We ran r2SCAN meta-GGA on tetragonal O6OsPb2Zn (#87) and found that its volumetric mass density is 10.09 g/cm^3, its mean nearest-neighbour distance is 2.077 Å, its unit-cell edge length a is 5.559 Å, its c lattice constant is 8.161 Å and its average of the 6 shortest interatomic distances from the Os site is 1.938 Å.